Simulation summary

Compound & Space group & System & Theory & Result \\
\hline
tetragonal Ca2 La1 Ni1 & P4mm, #99 & - & MACE-MPA-0 (machine-learned potential) & V/N 31.5 Å^3/atom \\
rhombohedral Ir3 La2 Mn1 & R-3m, #166 & Ru at the Ir position, on 1 of 12 sublattice sites & HSEsol & electronic DOS in a window of about ±0.4 eV centered on the Fermi energy 0.494 states/eV per atom; spin polarization near the Fermi level 3.82 %; total magnetic moment per cell 15.45 Bohr magnetons; maximum spin magnetic moment on a single atom 4.122 Bohr magnetons \\